| formula | space group | observed | functional | orientationally averaged static dielectric constant ε(0) | mean energy ⟨ħω⟩ of the polar phonon modes [meV] | average phonon energy [meV] |
|---|---|---|---|---|---|---|
| strontiofluorite (strontium fluoride) | - | static permittivity = 6.6 | r²SCAN | 6.5 | 48 | 27 |
| Ga7AlAs8 | F-43m | - | r²SCAN | 13.1 | 37 | 24 |